Computed values

Within PBEsol, AlBSbAs (Pm) is found to have an energy relative to the composition-weighted average of B2SbAs and Al2SbAs in their R3m forms of 194.4 meV atom⁻¹.